DFT results

Au7Ni2 (space group P-31m) was studied in DFT (LDA) (remark: doubtful: it includes the strain energy of another functional's geometry), where its energy of formation equals 0.16 eV/atom. Within SevenNet-l3i5 (machine-learned potential), monoclinic SnPtO$_4$ (space group P2/m, monoclinic) (remark: doubtful) is found to have a volume of 12.0 Å³/atom. Within DFT-r2SCAN, Cd5Hg3S8 (space group P3m1) (-0.8% biaxial strain in the (11-20) plane) is found to have a mean electron mass of 0.09 m_e. rhombohedral NaLaHf$_2$O$_6$ (space group R3, rhombohedral) was studied in DD-r2SCANH, where its theoretical smallest direct gap equals 6.724 eV.